Ga6Ni2Ru3Co (space group I4mm) by DFT-r2SCAN (remark: doubtful: it includes the strain energy of another functional's geometry) -> energy of mixing ΔE_mix (reference states: Co2NiGa3 and Ru2NiGa3, both in space group P4/mmm) -2.189 meV per atom